First-principles data

Compound  Symmetry  Theory  Bulk modulus [GPa]
BBaFeO9P2  P-1, No. 2  r²SCAN+U  92
SrMg3Ga  P21/m  r²SCAN  35
LiO6SbW  Pbcn, No. 60  r²SCAN  92
Ca2Mn9O13  P-1, No. 2  r²SCAN+U  129
triniobium octachloride (Nb3Cl8)  P-3m1, No. 164  r²SCAN+rVV10  34
Al2BaSr2  Cmc21, No. 36  r²SCAN+rVV10  20
CuGa3La2Zn4  P-4m2, No. 115  r²SCAN  82
CrGe2La6S14  P1, No. 1  r²SCAN  63